DFT results

the nonpolar Pbcn phase of Hf0.5Zr0.5O2 with 3.12% cation-site Y and 1.56% anion-site H substitution (stress-free, one quasi-random Zr16Hf15YO63H cell) was studied in r2SCAN+rVV10, where its effective coordination number of Y equals 6.0, its average bond length lav of Y equals 2.232 Å, its effective coordination number of Hf equals 5.8, its average bond length lav of Hf equals 2.080 Å, its effective coordination number of Zr equals 5.8 and its average bond length lav of Zr equals 2.094 Å.